Calculated properties

orthorhombic ScIrSb (#62) was studied in r2SCAN, with independent particles, where its film's extinction coefficient k at 365 nm equals 2.41 and its film's refractive index n at 365 nm equals 2.86. Within hybrid DFT (HSE06), GaVF6 (R-3) is found to have a calculated band gap of 3.7 eV. Within hybrid DFT (HSE06), tetragonal ordered Cd0.5Zn0.5Te (#122) is found to have a calculated least direct gap of 1.88 eV. tetragonal ZrAl2Si (#119) was studied in DFT (r2SCAN), where its bulk modulus equals 117 GPa. LaPt2B2C (I4/mmm) was studied in linear response in r2SCAN, where its electron-phonon coupling λ in r2SCAN equals 0.85. tetragonal GdMnSi (#129) was studied in DFT (r2SCAN), where its density equals 6.74 g/cm³, its energy above competing phases equals -37 meV/atom, its cohesive energy equals 4.63 eV/atom and its states at Fermi level equals 0.37 per eV per atom. Within r2SCAN, with independent particles, tetragonal Y2Au2Sn (#136) is found to have a film's extinction coefficient k at 193 nm of 1.71, a film's refractive index n at 193 nm of 1.49 and a thickness for an optical density of 3 at 193 nm of 64 nm. Within r2SCAN+rVV10, orthorhombic NaSi2N3 (#36) is found to have a density of 3.20 g/cm³, an energy above competing phases of -137 meV/atom and a cohesive energy of 5.47 eV/atom. Within DFT (r2SCAN), Ta (R-3m) is found to have a density of 16.18 g/cm³, an energy above competing phases of 109 meV/atom, a cohesive energy of 7.86 eV/atom and a states at Fermi level of 0.80 per eV per atom. Measurements on Ta (Im-3m) find a density of 16600 kg/m³ (at STP) and a cohesive energy of 186.9 kcal/mol. wurtzite zinc selenide (#186) was studied in hybrid DFT (HSE06), where its calculated least direct gap equals 2.52 eV. Experiment gives ZnSe (P63mc) a band gap of 2.8 eV (wurtzite, 0 K, direct). monoclinic ordered Ga0.25Al0.75N (#6) was studied in DFT (r2SCAN), where its net moment equals 0.0 μB/atom. Within r2SCAN+rVV10, tetragonal In2S3 (indium(III) sulfide) (#109) is found to have a density of 3.63 g/cm³, an energy above competing phases of 108 meV/atom and a cohesive energy of 3.57 eV/atom. In experiments on In2S3 (I41/amd), the cohesive energy is 3.45 eV per atom (heats of formation). In experiments on In2S3 (β, I41/amd), the density is 4.63 g/cm³ (300 K).